cubic Hf3TiN4 (Pm-3m, No. 221); WC (remark: doubtful: it includes the strain energy of another functional's geometry); mixing energy relative to TiN and HfN in the Fm-3m structure: 22.01 meV atom⁻¹